compound; case; functional; remark; result
CH adlayer on the Si-terminated RhSi(011) surface (MnP-type structure, axes b < a < c); surface cell area 1.58 nm²; optB88-vdW//rev-vdW-DF2; "not checked against measurements; the surface itself rearranges"; "mean formation energy per adsorbate (2.5 per nm², against CH4(g) and H2(g)) 1.92 eV; mean formation energy per adsorbate (5.1 per nm², against CH4(g) and H2(g)) 1.86 eV; mean formation energy per adsorbate (7.6 per nm², against CH4(g) and H2(g)) 1.83 eV; mean formation energy per adsorbate (10.1 per nm², against CH4(g) and H2(g)) 1.93 eV; mean formation energy per adsorbate (10.7 per nm², against CH4(g) and H2(g)) 1.95 eV; mean formation energy per adsorbate (11.4 per nm², against CH4(g) and H2(g)) 2.00 eV"
atomic C adlayer on Al-terminated Al3Ti(110); surface cell area 1.4 nm²; rev-vdW-DF2; "not checked against measurements; the surface itself rearranges; may be far too high, as forms that rebuild the surface were set aside"; mean formation energy per adsorbate (11.4 per nm², against CH4(g) and H2(g)) 1.69 eV
OH overlayer on CsCl-structured RuSi(110) with both Ru and Si exposed; surface cell area 0.97 nm²; r2SCAN+rVV10//rev-vdW-DF2; not checked against measurements; "mean formation energy per adsorbate (1.0 per nm², against H2O(g) and H2(g)) -0.41 eV; mean formation energy per adsorbate (4.1 per nm², against H2O(g) and H2(g)) -0.47 eV; mean formation energy per adsorbate (6.2 per nm², against H2O(g) and H2(g)) -0.52 eV; mean formation energy per adsorbate (8.2 per nm², against H2O(g) and H2(g)) -0.52 eV; mean formation energy per adsorbate (10.3 per nm², against H2O(g) and H2(g)) -0.48 eV"
an adlayer of CH3C on W(110); 1.14 nm² cell; optB88-vdW//rev-vdW-DF2; "the surface itself rearranges; a forced packing, past saturation"; mean formation energy per adsorbate (14.1 per nm², against CH4(g) and H2(g)) 2.75 eV
NH2 adsorbed on Al-terminated γ-TiAl(110); surface cell area 1.37 nm²; RPBE//rev-vdW-DF2; "not checked against measurements; the surface itself rearranges; at best metastable in rev-vdW-DF2"; "mean formation energy per adsorbate (13.1 per nm², against NH3(g) and H2(g)) -0.02 eV; mean formation energy per adsorbate (16.1 per nm², against NH3(g) and H2(g)) 0.25 eV"
an adlayer of N(CH3)2 on Ni-terminated δ-Ni2Si(100) (axes b < a < c); 1.05 nm² cell; rev-vdW-DF2; "not checked against measurements; the surface itself rearranges; a forced packing, past saturation"; mean formation energy per adsorbate (7.6 per nm², against CH4(g), NH3(g) and H2(g)) 2.53 eV
an adlayer of SiCl on Si-terminated C49-TiSi2(021) (axes a < c < b); 1.36 nm² cell; rev-vdW-DF2; "not checked against measurements; the surface itself rearranges"; "mean formation energy per adsorbate (5.2 per nm², against SiH4(g), HCl(g) and H2(g)) -1.36 eV; mean formation energy per adsorbate (8.1 per nm², against SiH4(g), HCl(g) and H2(g)) -1.24 eV"
CH3O adlayer on the Si-terminated IrSi(011) surface (axes b < a < c); surface cell area 1.57 nm²; rev-vdW-DF2; "not checked against measurements; the surface itself rearranges; at best metastable in rev-vdW-DF2; may be far too high, as forms that rebuild the surface were set aside"; mean formation energy per adsorbate (10.8 per nm², against CH4(g), H2O(g) and H2(g)) 0.66 eV
molybdenum (111) surface with adsorbed OH; surface cell area 1.2 nm²; optB88-vdW//rev-vdW-DF2; -; "mean formation energy per adsorbate (0.8 per nm², against H2O(g) and H2(g)) -1.33 eV; mean formation energy per adsorbate (3.3 per nm², against H2O(g) and H2(g)) -1.47 eV; mean formation energy per adsorbate (5.8 per nm², against H2O(g) and H2(g)) -1.44 eV; mean formation energy per adsorbate (7.5 per nm², against H2O(g) and H2(g)) -1.45 eV; mean formation energy per adsorbate (9.2 per nm², against H2O(g) and H2(g)) -1.39 eV; mean formation energy per adsorbate (11.6 per nm², against H2O(g) and H2(g)) -1.24 eV"
CH3O adlayer on the Mo/Si-terminated (110) surface of tetragonal MoSi2; surface cell area 1.25 nm²; rev-vdW-DF2; not checked against measurements; "mean formation energy per adsorbate (0.8 per nm², against CH4(g), H2O(g) and H2(g)) 0.20 eV; mean formation energy per adsorbate (2.4 per nm², against CH4(g), H2O(g) and H2(g)) 0.23 eV; mean formation energy per adsorbate (4.0 per nm², against CH4(g), H2O(g) and H2(g)) 0.28 eV; mean formation energy per adsorbate (5.6 per nm², against CH4(g), H2O(g) and H2(g)) 0.33 eV; mean formation energy per adsorbate (6.4 per nm², against CH4(g), H2O(g) and H2(g)) 0.37 eV; mean formation energy per adsorbate (7.2 per nm², against CH4(g), H2O(g) and H2(g)) 0.40 eV"
Si adlayer on the Cu(111) surface; surface cell area 0.9 nm²; RPBE//rev-vdW-DF2; -; "mean formation energy per adsorbate (1.1 per nm², against SiH4(g) and H2(g)) 0.68 eV; mean formation energy per adsorbate (13.3 per nm², against SiH4(g) and H2(g)) -0.07 eV; mean formation energy per adsorbate (14.4 per nm², against SiH4(g) and H2(g)) -0.07 eV"
Me-amd/CoAl(110) (Al/Co-terminated); 1.6 nm² cell, Me-amd: N,N'-dimethylacetamidinate; r2SCAN+rVV10//rev-vdW-DF2; "not checked against measurements; the slab's lower magnetic state isn't used"; "mean formation energy per adsorbate (0.6 per nm², against CH4(g), NH3(g) and H2(g)) 3.16 eV; mean formation energy per adsorbate (1.9 per nm², against CH4(g), NH3(g) and H2(g)) 3.23 eV; mean formation energy per adsorbate (2.5 per nm², against CH4(g), NH3(g) and H2(g)) 3.30 eV; mean formation energy per adsorbate (3.1 per nm², against CH4(g), NH3(g) and H2(g)) 3.43 eV; mean formation energy per adsorbate (3.8 per nm², against CH4(g), NH3(g) and H2(g)) 3.76 eV"